Cs4OI2 (I4/mmm); diffusion Monte Carlo on cohesion (with LDA's fixed nodes); E_coh (DMC): 2.73 eV atom⁻¹
TbH3 (Pm-3n), element: H; r2SCAN meta-GGA (remark: 4f moments left out); change in total magnetization of the cell upon extraction of one hydrogen atom: 0.00 μ_B
FeAlRh2O6 (P-6m2); r²SCAN+U; K0: 226 GPa
Cu3Si3B2 (P-1); r2SCAN meta-GGA; average volume per atom: 12.8 Å3/atom